DFT results

A-lanthanum oxide by GW (G₀W₀@PBE) => calculated E_g^dir 5.614 eV [experiment: La2O3 (C-form, Ia-3): optical gap 5.6 eV (film, onset of strong absorption, UV absorption edge)]
rhombohedral AlIn4P5 (space group R3m, no. 160) by SevenNet-0+D3(BJ) (machine-learned potential) => softest optical mode frequency at q = 0 (negative if unstable) 40.04 cm-1